We ran r2SCAN on FePtPaO$_6$ (#163) and found that its mean spins with what they induce (Fe) is 4.93 μB.